Formula; Symmetry; Theory; Atomic volume [Å^3/atom]
tetragonal MnPd15Zn4; No. 123; r2SCAN; 14.6